First-principles data

crystal & case & theory & remark & Ir 4f7/2 core-level binding energy relative to EF (calibrated against one experimental peak) [eV] & EB(Ir 4f7/2) − EB(substrate Ir 4f7/2) [eV] \\
\hline
Ir(111), with a quarter layer of O in fcc hollows (2×2) & surface Ir atom (bonded to 9 Ir, and to C of the adsorbate; 1.1 Å below the adsorbate-free surface's top heavy atom) beside intact adsorbed CoCp(CO)2, coverage 0.98 per nm² & RPBE ΔSCF on r2SCAN+rVV10 geometries & its lab check passed, but had no case like this; partly dissociated, with a bond stretched by over 18%; at best metastable, as a reacted form is lower; a bond of the surface opens & 60.87 & 0.07 \\